When SrPd₅ in P6/mmm, No. 191 is calculated with r2SCAN meta-GGA, the bulk modulus K is 121 GPa.